Relaxed structures from a DFT study of N on O's site in ZrO2 (P21/c); at a 3-fold site of O

They can include metastable forms, forms that only their symmetry keeps from distorting, and reference structures, such as a clean host or a free molecule. Many lattices were held, and may come from another functional. Learned potentials proposed many of the starting structures, and made any amorphous part.

A supercell with the defect (1 N, 47 O and 24 Zr atoms, charge +2, net moment 1 μB), relaxed in r2SCAN:
72
Lattice="-6.0151 5.2249 5.2704 -6.0151 -5.2249 5.2704 3.43 0 10.5114" pbc="T T T"
O -3.445 0.783 3.308
Zr -1.701 -0.149 3.84
Zr -4.627 2.363 4.115
Zr -4.644 -2.805 4.151
O -2.908 -1.734 4.366
O -1.09 1.27 5.178
O -5.793 3.915 5.327
O -5.767 -1.278 5.365
O -0.616 -1.265 5.416
O -3.907 -3.509 6.043
O -3.896 1.666 5.995
Zr -2.185 -2.416 6.356
Zr -7.2 2.658 6.396
Zr -2.207 2.826 6.378
Zr -5.071 0.164 6.784
Zr 0.054 0.211 6.849
O -3.376 -0.915 7.078
O -6.728 -3.922 7.78
O -6.64 1.277 7.809
O -1.513 1.334 7.781
O -6.201 -1.373 8.01
O -1.069 -1.359 8.038
O -6.355 3.868 8.001
O -4.367 -4.323 8.646
O -9.501 0.868 8.712
O -4.311 0.935 8.654
O 0.869 0.974 8.673
Zr -7.776 -0.237 9.015
Zr -2.649 -0.218 8.988
Zr 2.621 -0.128 8.962
Zr -5.538 -2.833 9.423
Zr -5.541 2.376 9.448
O -8.947 -1.775 9.704
O -3.869 -1.705 9.735
O -3.905 3.586 9.801
O 1.061 -1.322 10.115
O -7.115 1.268 10.418
O -1.999 1.295 10.391
O -1.573 -1.261 10.627
O -6.65 -1.277 10.667
O -4.739 -3.589 11.297
O -4.762 1.678 11.293
O 0.323 1.779 11.325
N 0.914 -0.882 11.423
Zr -3.101 -2.388 11.631
Zr -3.085 2.862 11.642
Zr -11.142 0.224 12.044
Zr -0.947 0.278 11.954
Zr -5.985 0.227 12.063
O -9.474 -0.953 12.381
O -4.293 -0.911 12.391
O -4.348 4.178 12.588
O -2.388 -3.889 13.038
O -7.567 1.334 13.049
O -2.415 1.378 13.039
O -1.909 -1.326 13.237
O -7.102 -1.325 13.286
O -1.885 3.906 13.25
O -5.172 1.014 13.959
Zr -8.679 -0.227 14.263
Zr -3.497 -0.228 14.25
Zr -6.403 -2.802 14.681
Zr -6.498 2.369 14.695
O -4.706 -1.672 15.005
O -2.808 1.261 15.644
O -2.813 -3.936 15.676
O -7.973 1.283 15.666
O -7.539 -1.252 15.906
O -5.612 1.762 16.596
Zr -3.928 -2.394 16.885
Zr -6.798 0.21 17.31
O -5.088 -0.866 17.606

A supercell with the defect (1 N, 47 O and 24 Zr atoms, charge +2, net moment 1 μB), relaxed in HSE06:
72
Lattice="-6.0151 5.2249 5.2704 -6.0151 -5.2249 5.2704 3.43 0 10.5114" pbc="T T T"
O -3.434 0.794 3.292
Zr -1.703 -0.146 3.846
Zr -4.623 2.362 4.115
Zr -4.64 -2.805 4.155
O -2.923 -1.711 4.394
O -1.079 1.275 5.17
O -5.805 3.914 5.336
O -5.779 -1.28 5.374
O -0.628 -1.262 5.423
O -3.895 -3.528 6.026
O -3.882 1.645 5.975
Zr -2.187 -2.415 6.354
Zr -7.199 2.65 6.392
Zr -2.212 2.828 6.378
Zr -5.062 0.163 6.786
Zr 0.059 0.215 6.849
O -3.388 -0.936 7.103
O -6.712 -3.923 7.777
O -6.627 1.274 7.799
O -1.502 1.333 7.775
O -6.213 -1.372 8.019
O -1.077 -1.359 8.045
O -6.379 3.862 8.008
O -4.356 -4.309 8.633
O -4.3 0.947 8.639
O -9.484 0.897 8.687
O 0.875 0.983 8.659
Zr -7.78 -0.238 9.013
Zr -2.651 -0.221 8.989
Zr 2.62 -0.123 8.96
Zr -5.531 -2.832 9.425
Zr -5.534 2.372 9.451
O -8.964 -1.752 9.727
O -3.878 -1.689 9.756
O -3.913 3.595 9.816
O 1.059 -1.325 10.127
O -7.102 1.272 10.413
O -1.985 1.295 10.386
O -1.583 -1.262 10.633
O -6.666 -1.275 10.673
O -4.735 -3.592 11.286
O -4.755 1.669 11.28
O 0.334 1.765 11.304
N 0.9 -0.91 11.422
Zr -3.106 -2.386 11.631
Zr -3.091 2.866 11.643
Zr -0.943 0.284 11.949
Zr -11.137 0.226 12.046
Zr -5.981 0.228 12.066
O -9.488 -0.972 12.404
O -4.301 -0.922 12.407
O -4.344 4.185 12.589
O -2.38 -3.892 13.037
O -7.557 1.332 13.045
O -2.401 1.381 13.032
O -1.921 -1.325 13.244
O -7.114 -1.325 13.292
O -1.896 3.91 13.258
O -5.17 1.02 13.939
Zr -3.502 -0.229 14.249
Zr -8.685 -0.233 14.263
Zr -6.399 -2.802 14.682
Zr -6.5 2.361 14.694
O -4.715 -1.657 15.022
O -2.796 1.262 15.637
O -2.8 -3.936 15.672
O -7.966 1.282 15.662
O -7.55 -1.254 15.912
O -5.598 1.734 16.565
Zr -3.932 -2.392 16.885
Zr -6.793 0.212 17.313
O -5.103 -0.888 17.63

A supercell with the defect (1 N, 47 O and 24 Zr atoms, charge +2, net moment 1 μB), relaxed in PBEsol:
72
Lattice="-6.0151 5.2249 5.2704 -6.0151 -5.2249 5.2704 3.43 0 10.5114" pbc="T T T"
O -3.439 0.785 3.304
Zr -1.696 -0.152 3.842
Zr -4.626 2.354 4.115
Zr -4.644 -2.81 4.155
O -2.915 -1.724 4.382
O -1.088 1.27 5.18
O -5.795 3.92 5.327
O -5.772 -1.276 5.367
O -0.617 -1.263 5.417
O -3.904 -3.511 6.041
O -3.891 1.665 5.993
Zr -2.184 -2.407 6.355
Zr -7.196 2.667 6.393
Zr -2.206 2.835 6.377
Zr -5.074 0.173 6.785
Zr 0.051 0.219 6.849
O -3.384 -0.918 7.086
O -6.723 -3.918 7.783
O -6.637 1.279 7.808
O -1.511 1.335 7.781
O -6.203 -1.373 8.01
O -1.071 -1.362 8.035
O -6.359 3.868 8.005
O -4.364 -4.322 8.645
O -9.492 0.877 8.705
O -4.309 0.934 8.654
O 0.871 0.971 8.672
Zr -7.77 -0.243 9.014
Zr -2.648 -0.225 8.987
Zr 2.628 -0.13 8.958
Zr -5.538 -2.839 9.424
Zr -5.541 2.369 9.451
O -8.952 -1.769 9.71
O -3.871 -1.704 9.74
O -3.905 3.581 9.802
O 1.052 -1.323 10.119
O -7.112 1.268 10.419
O -1.996 1.292 10.391
O -1.574 -1.264 10.624
O -6.654 -1.275 10.666
O -4.74 -3.583 11.297
O -4.761 1.681 11.295
O 0.332 1.768 11.318
N 0.904 -0.891 11.417
Zr -3.101 -2.381 11.631
Zr -3.081 2.867 11.643
Zr -11.146 0.231 12.045
Zr -0.945 0.277 11.952
Zr -5.989 0.234 12.063
O -9.48 -0.954 12.385
O -4.297 -0.911 12.392
O -4.344 4.187 12.583
O -2.385 -3.889 13.041
O -7.569 1.334 13.05
O -2.412 1.38 13.04
O -1.914 -1.328 13.237
O -7.106 -1.327 13.285
O -1.884 3.905 13.251
O -5.175 1.008 13.953
Zr -3.496 -0.233 14.248
Zr -8.679 -0.235 14.262
Zr -6.404 -2.81 14.682
Zr -6.506 2.358 14.694
O -4.709 -1.673 15.007
O -2.803 1.26 15.642
O -2.808 -3.934 15.676
O -7.975 1.278 15.669
O -7.539 -1.254 15.907
O -5.604 1.753 16.582
Zr -3.925 -2.388 16.883
Zr -6.798 0.216 17.312
O -5.094 -0.874 17.612

A supercell with the defect (1 N, 47 O and 24 Zr atoms, charge +2, net moment 1 μB), relaxed in RPBE:
72
Lattice="-6.0151 5.2249 5.2704 -6.0151 -5.2249 5.2704 3.43 0 10.5114" pbc="T T T"
O -3.455 0.766 3.325
Zr -1.7 -0.154 3.837
Zr -4.641 -2.808 4.146
Zr -4.629 2.357 4.113
O -2.891 -1.757 4.337
O -1.099 1.265 5.183
O -5.781 3.918 5.321
O -5.755 -1.275 5.358
O -0.605 -1.266 5.415
O -3.906 1.682 6.008
O -3.915 -3.492 6.058
Zr -2.182 -2.413 6.356
Zr -7.203 2.67 6.403
Zr -2.204 2.829 6.377
Zr -5.076 0.172 6.781
Zr 0.053 0.212 6.849
O -3.366 -0.895 7.054
O -6.74 -3.919 7.781
O -6.652 1.282 7.817
O -1.519 1.336 7.782
O -6.189 -1.374 8.005
O -1.062 -1.362 8.037
O -6.338 3.872 8
O -4.373 -4.331 8.654
O -9.516 0.84 8.736
O -4.314 0.932 8.662
O 0.87 0.972 8.681
Zr -7.774 -0.241 9.017
Zr -2.65 -0.222 8.986
Zr 2.63 -0.133 8.96
Zr -5.543 -2.84 9.42
Zr -5.545 2.373 9.449
O -8.931 -1.799 9.678
O -3.866 -1.714 9.719
O -3.904 3.582 9.792
O 1.057 -1.31 10.12
O -7.124 1.263 10.424
O -2.008 1.293 10.391
O -1.57 -1.261 10.625
O -6.64 -1.277 10.666
O -4.738 -3.591 11.302
O -4.763 1.679 11.301
O 0.316 1.792 11.346
N 0.922 -0.864 11.431
Zr -3.101 -2.385 11.631
Zr -3.081 2.863 11.642
Zr -11.145 0.227 12.039
Zr -0.947 0.275 11.955
Zr -5.988 0.23 12.065
O -9.467 -0.941 12.361
O -4.292 -0.907 12.381
O -4.351 4.169 12.591
O -2.395 -3.888 13.036
O -2.426 1.377 13.043
O -7.577 1.336 13.052
O -1.9 -1.329 13.233
O -1.874 3.901 13.244
O -7.094 -1.326 13.286
O -5.173 1.015 13.975
Zr -8.678 -0.23 14.262
Zr -3.493 -0.232 14.251
Zr -6.406 -2.807 14.681
Zr -6.502 2.368 14.697
O -4.703 -1.679 14.994
O -2.822 1.262 15.648
O -2.821 -3.933 15.677
O -7.981 1.279 15.667
O -7.531 -1.25 15.903
O -5.626 1.786 16.623
Zr -3.922 -2.389 16.884
Zr -6.797 0.212 17.307
O -5.072 -0.843 17.583
